Simulation summary

Q: What does hybrid DFT (HSE06) give for silicon substituting for indium (site 2 of 2) in ordered Sc0.25In0.5Ga0.25N (space group R3m) (1 in every 8 substituted) (remark: doubtful: it includes the strain energy of another functional's geometry)?
A: The substitution energy E_sub is 0.3 eV.

Task: estimate the DFT (r2SCAN) result for silicon substituting for sulfur (site 3 of 3) in Cu3SbS4 (space group Pmn21) (1 in every 16 substituted).
Answer: substitution energy E_sub 1.9 eV

Q: What does r2SCAN+SOC give for titanium substituting for tantalum (site 3 of 3) in Ta5NbN3 (space group R3) (1 in every 20 substituted) (remark: doubtful: it includes the strain energy of another functional's geometry)?
A: The substitution energy E_sub is -1.1 eV.

Task: estimate the rev-vdW-DF2 result for zinc substituting for gallium (site 2 of 3) in In3Ga3S2Te4 (space group Cm) (1 in every 9 substituted) (remark: doubtful: it includes the strain energy of another functional's geometry).
Answer: substitution energy E_sub 0.6 eV

Task: estimate the SOGGA result for Ge substituting for Al (next to 10 Al and 3 Co) in Co2Al5 (space group P63/mmc) (1 in 20).
Answer: substitution energy E_sub 0.5 eV

Task: estimate the DFT-PBEsol result for hydrogen substituting for oxygen (next to 2 Zr) in ordered PbZr0.5Ti0.5O3 (space group Cm) (1 in every 18 substituted).
Answer: substitution energy E_sub 4.6 eV

Task: estimate the PET-MAD-S 1.6 (machine-learned potential) result for Y substituting for Ra in RaSrHfSnO6 (space group F-43m) (1 in 4).
Answer: substitution energy E_sub 1.0 eV

Q: What does MS-B86bl give for niobium substituting for zirconium in ScZr4 (space group C2/m) (1 in every 24 substituted) (remark: doubtful: it includes the strain energy of another functional's geometry)?
A: The substitution energy E_sub is 0.5 eV.

Task: estimate the hybrid DFT (HSE06) result for zinc substituting for indium in Ti2In (space group I4/mmm) (1 in every 9 substituted).
Answer: substitution energy E_sub 0.0 eV

Task: estimate the TM result for Hf substituting for La (next to 4 La and 12 Pt) in La3YPt8 (space group Cm) (1 in 9) (remark: doubtful: it includes the strain energy of another functional's geometry).
Answer: substitution energy E_sub 1.5 eV

Task: estimate the r2SCAN+D3(BJ)-ATM result for selenium substituting for bromine (next to 2 Ca) in Rb2CaBr4 (space group C2/m) (1 in every 20 substituted) (remark: doubtful: it includes the strain energy of another functional's geometry).
Answer: substitution energy E_sub 2.8 eV

Task: estimate the rVV10 result for phosphorus substituting for tellurium (site 3 of 3) in ZrMoSeTe3 (space group P3m1) (1 in every 12 substituted).
Answer: substitution energy E_sub 0.8 eV

Q: What does rVV10 give for selenium substituting for titanium in 1T-titanium disulfide (1 in every 9 substituted)?
A: The substitution energy E_sub is 5.0 eV.

Q: What does PET-OMat-S (machine-learned potential) give for manganese substituting for vanadium in V2PdAuS4 (space group P-3m1) (1 in every 8 substituted)?
A: The substitution energy E_sub is 1.3 eV.

Q: What does r2SCAN+rVV10 give for Au substituting for Ta in LaTaO4 (space group Cmc21) (1 in 4) (remark: doubtful: it includes the strain energy of another functional's geometry)?
A: The substitution energy E_sub is 11.9 eV.

Task: estimate the SevenNet-l3i5 (machine-learned potential) result for nickel substituting for cobalt in Heusler Co2MnGa (space group Fm-3m) (1 in every 16 substituted).
Answer: substitution energy E_sub 0.0 eV

Q: What does hybrid DFT (HSE06) give for Sc substituting for Zr in Zr2FeAl3 (space group R-3m) (1 in 8) (remark: doubtful: it includes the strain energy of another functional's geometry)?
A: The substitution energy E_sub is -0.2 eV.

Task: estimate the hybrid DFT (HSE06) result for Ni substituting for Au in Au2Cu (space group I4/mmm) (1 in 18).
Answer: substitution energy E_sub 0.4 eV

Task: estimate the PET-OMAD-S (machine-learned potential) result for niobium substituting for tungsten in Zr3WN6 (space group Cmc21) (1 in every 4 substituted).
Answer: substitution energy E_sub -0.4 eV

Q: What does mBEEF give for Pt substituting for Zn in ZnTe (space group P6422) (1 in 12) (remark: doubtful: it includes the strain energy of another functional's geometry)?
A: The substitution energy E_sub is 1.0 eV.

Task: estimate the DFT (LDA) result for Mo substituting for W (next to 5 S and 1 Te) in W3S4Te2 (space group Cm) (1 in 9) (remark: doubtful: it includes the strain energy of another functional's geometry).
Answer: substitution energy E_sub -0.3 eV

Task: estimate the DFT (r2SCAN) result for arsenic substituting for tellurium (site 1 of 4) in Cd7Se3Te4 (space group R3m) (1 in every 12 substituted).
Answer: substitution energy E_sub 1.5 eV

Q: What does DFT (r2SCAN) give for manganese substituting for nickel in PtNiCu2 (space group I4/mmm) (1 in every 8 substituted) (remark: doubtful)?
A: The substitution energy E_sub is -1.2 eV.

Q: What does r2SCAN+SOC give for chlorine substituting for phosphorus (6-fold site) in LaCo5P3 (space group Cmcm) (1 in every 12 substituted) (remark: doubtful: it includes the strain energy of another functional's geometry)?
A: The substitution energy E_sub is 3.0 eV.

Q: What does hybrid DFT (HSE06) give for Zn substituting for Cu in ScTiCu4GaAl (space group P4/mmm) (1 in 16) (remark: doubtful: it includes the strain energy of another functional's geometry)?
A: The substitution energy E_sub is 0.3 eV.

Task: estimate the r2SCAN+rVV10 result for antimony substituting for tin in CaLaAuSn (space group F-43m) (1 in every 8 substituted) (remark: doubtful).
Answer: substitution energy E_sub -0.8 eV

Task: estimate the hybrid DFT (HSE06) result for germanium substituting for tellurium in chalcopyrite copper aluminum ditelluride (1 in every 16 substituted) (remark: doubtful: it includes the strain energy of another functional's geometry).
Answer: substitution energy E_sub 2.8 eV

Task: estimate the r2SCAN+SOC result for copper substituting for hafnium in B1 hafnium nitride (1 in every 27 substituted) (remark: doubtful: it includes the strain energy of another functional's geometry).
Answer: substitution energy E_sub 3.3 eV

Task: estimate the DFT (LDA) result for silver substituting for gold in Pt3Au (space group Cmmm) (1 in every 8 substituted) (remark: doubtful: it includes the strain energy of another functional's geometry).
Answer: substitution energy E_sub -0.2 eV

Task: estimate the PET-MAD-S 1.6 (machine-learned potential) result for platinum substituting for gold in Sr8RhAu2 (space group C2/m) (1 in every 6 substituted).
Answer: substitution energy E_sub -0.3 eV

Q: What does BEEF-vdW give for In substituting for Tl in BaTl2S2 (space group R-3m) (1 in 14) (remark: doubtful: it includes the strain energy of another functional's geometry)?
A: The substitution energy E_sub is 0.2 eV.

Q: What does hybrid DFT (HSE06) give for chromium substituting for manganese in MnAl6 (space group Cmcm) (1 in every 4 substituted) (remark: doubtful: it includes the strain energy of another functional's geometry)?
A: The substitution energy E_sub is -0.1 eV.